First-principles data

Crystal; Symmetry; Theory; Onset of direct absorption at 1 per μm [eV]; Computed onset above band gap [eV]; Onset of direct absorption at 10 per μm [eV]; Direct absorption at 589 nm [per μm]; Efficiency of an ideal solar cell 0.5 μm thick by direct absorption [%]
B₂O₆PaSr; No. 148; r2SCAN shifted to the HSE06 gap; 3.80; 0.78; 5.16; 0.00; 0.9
Ba3Ce2PuO9; P-3m1; r2SCAN shifted to the HSE06 gap; 3.04; 0.04; 3.62; 0.00; 2.0
CsO₄PaRb₂; No. 12; r2SCAN shifted to the HSE06 gap; 4.60; 0.35; 5.41; 0.00; 0.0
CdO₃V; No. 62; r2SCAN+U shifted to the HSE06 gap; 2.91; 0.09; 3.93; 0.00; 5.4
H₆KNaPt; No. 149; r2SCAN shifted to the HSE06 gap; 5.45; 0.51; 5.80; 0.00; 0.0
wurtzite magnesium monosulfide; No. 186; r2SCAN shifted to the HSE06 gap; 4.62; 0.09; 5.61; 0.00; 0.0
Mn₄O₉P₂; No. 14; r2SCAN+U shifted to the HSE06 gap; 4.70; 0.73; 5.97; 0.00; 0.0
AcK₃O₉U₂; No. 164; r2SCAN shifted to the HSE06 gap + spin-orbit coupling; 3.89; 0.78; 4.65; 0.00; 0.7
C₁₅H₁₃ClN₂O₃; No. 2; r2SCAN+rVV10 shifted to the HSE06 gap; 2.97; 0.19; 3.10; 0.00; 4.7
zirconium(IV) bromide (ZrBr₄); No. 13; r2SCAN+rVV10 shifted to the HSE06 gap; 3.91; 0.13; 4.05; 0.00; 0.1
F₈KLi₂Sn; No. 2; r2SCAN shifted to the HSE06 gap; 4.36; 0.05; 5.34; 0.00; 0.0
CsLiMgS₂; No. 119; r2SCAN+rVV10 shifted to the HSE06 gap; 4.80; 0.48; 5.56; 0.00; 0.0
Br₆Cl₂GePb₃; No. 12; r2SCAN+rVV10 shifted to the HSE06 gap; 3.04; 0.18; 3.65; 0.00; 3.8
copper difluoride (CuF₂); No. 60; r2SCAN shifted to the HSE06 gap; 4.92; 0.07; 4.98; 0.00; 0.0
ZnGa2Br8; C2/m; r2SCAN+rVV10 shifted to the HSE06 gap; 4.26; 0.10; 4.91; 0.00; 0.0
IrLiO₈S₂; No. 12; r2SCAN shifted to the HSE06 gap; 4.07; 0.43; 6.02; 0.00; 0.1
As₂Ba₂O₈Pb; No. 166; r2SCAN shifted to the HSE06 gap; 5.56; 0.22; 5.73; 0.00; 0.0
F₄FeTl; No. 15; r2SCAN+U shifted to the HSE06 gap; 3.84; 0.20; 3.98; 0.00; 0.3
RbAgThSe3; Cmcm; r2SCAN+rVV10 shifted to the HSE06 gap; 3.07; 0.30; 3.55; 0.00; 4.2
ordered Rb₁.₅Na₀.₅BeF₄; No. 164; r2SCAN shifted to the HSE06 gap; 9.52; 0.45; 10.18; 0.00; 0.0
C20H26Cl4F2N8P4; P-1; r2SCAN+rVV10 shifted to the HSE06 gap; 4.85; 0.05; 5.43; 0.00; 0.0
CrF₆LiSr; No. 149; r2SCAN+U shifted to the HSE06 gap; 6.10; 0.13; 8.61; 0.00; 0.0
LiPbI3; P21/m; r2SCAN+rVV10 shifted to the HSE06 gap; 3.46; 0.11; 3.92; 0.00; 1.3
YPO4; P21/c; r2SCAN shifted to the HSE06 gap; 7.83; 0.21; 8.15; 0.00; 0.0
CrNaO₈Se₂; No. 12; r2SCAN shifted to the HSE06 gap; 4.95; 0.36; 6.08; 0.00; 0.0
lithium cesium tungstate (CsLiWO₄); No. 9; r2SCAN shifted to the HSE06 gap; 6.70; 0.43; 6.80; 0.00; 0.0
Br₆GaKTh; No. 163; r2SCAN+rVV10 shifted to the HSE06 gap; 4.52; 0.02; 4.66; 0.00; 0.0
Mo₂O₇Zn; No. 4; r2SCAN shifted to the HSE06 gap; 4.89; 0.04; 5.11; 0.00; 0.0
tristrontium uranate (Sr₃UO₆); No. 14; r2SCAN shifted to the HSE06 gap; 4.31; 0.18; 5.20; 0.00; 0.0
KSrMoCl6; P-31c; r2SCAN+U+rVV10 shifted to the HSE06 gap; 4.21; 0.39; 5.49; 0.00; 0.0
HK₅O₅Si; No. 12; r2SCAN shifted to the HSE06 gap; 5.67; 0.91; 6.21; 0.00; 0.0
SrCCl; C2/m; r2SCAN shifted to the HSE06 gap; 5.55; 0.46; 5.87; 0.00; 0.0